First-principles data

At the PET-OMat-S (machine-learned potential) level, In2ScAlAs4 (space group P3m1) shows an incompressibility of 53 GPa.

At the HSE06@PBE level, ZnSnO2 (space group P4mm, tetragonal) shows a calculated energy gap of 2.33 eV.